{"compound": "clean (001) face of TiSi2 in the C54 structure", "system": "surface Ti atom (bonded to 8 Si, and to Cl of the adsorbate; 0.1 Å above the adsorbate-free surface's top heavy atom; one of 3 alike) beside reacted GaCl3 (split into Ga (on Si) and 3 × Cl (on Ti)), coverage 0.64 per nm²", "method": "r2SCAN+rVV10", "remark": "the thin slab distorts; the surface is metastable, as it has a lower form; other products may be lower", "smallest bonded Ti–Si distance [Å]": 2.61, "distance from Ti to its farthest bonded Si neighbor [Å]": 2.96, "Ti–Cl bond length to the adsorbate [Å]": 2.32}